Simulation summary

crystal & case & theory & substitution energy E_sub [eV] \\
\hline
B1 HfN & P dopant on a N site, 1 out of 16 & MACE-MPA-0 (machine-learned potential) & 2.53 \\